Computed values

With r²SCAN, we obtain for cadmium at the gallium position (CdGa) (site 4 of 6) in Ga₆N₃P₂As (Pm) (1 in 12) an electronic density of states near the Fermi level (within about 0.4 eV) of 0.077 states/eV per atom. Calculations on RbLiGeF₆(11-20) (P312) (7.8 Å film) with LDA yield an ionization energy of 6.96 eV. With optPBE-vdW, we obtain for Pt₃Ni₅ (Cmmm) an electronic density of states near the Fermi level (within about 0.4 eV) of 1.552 states/eV per atom, a spin polarization P close to the Fermi level of -40.33 % and a highest spin magnetic moment among all atomic sites of 0.669 μ_B. With r²SCAN, we obtain for Pb₃S₂Se(010) (P2₁/m) (8.4 Å film) a surface energy of 0.28 J/m2. With HSE, we obtain for LiYS₂ (I4₁/amd) a calculated largest eigenvalue gap in the neighborhood of the Fermi level of 2.949 eV and a calculated HOMO-LUMO gap of 2.949 eV. Calculations on YFe₄Sn₆ (I-42m) with HSE yield a calculated VBM–CBM gap of 0.00 eV. With HSE12, we obtain for TiSiO₄(100) (P-42₁m) (4.4 Å film) a calculated VBM–CBM gap of 5.57 eV. Calculations on arsenic at the phosphorus position (AsP) in Ba₅SbP₂ (Fmmm) (1 in 8) with HSE (remark: doubtful: it includes the strain energy of another functional's geometry) yield a substitution energy E_sub of -0.22 eV. With HSE, we obtain for tin at the phosphorus position (SnP) in Cd₂GeSiP₄ (I-4) (1 in 20) a calculated largest eigenvalue gap in the neighborhood of the Fermi level of 0.742 eV, a calculated HOMO-LUMO gap of 0.600 eV, a cell spin magnetic moment of 1 μ_B and a highest spin magnetic moment among all atomic sites of 0.183 μ_B. Calculations on Cs₂TlMnCl₆(110) (Fm-3m) (14.9 Å film) with GGA-PBEsol yield a net magnetic moment μ of 0.40 μ_B/atom. With HSE, we obtain for Hf₆CoSe₂ (P31m) an electronic density of states near the Fermi level (within about 0.4 eV) of 0.436 states/eV per atom. Calculations on Np₂O₂IBr (Imma) with rMS-RPBEl yield a highest spin magnetic moment among all atomic sites of 3.926 μ_B.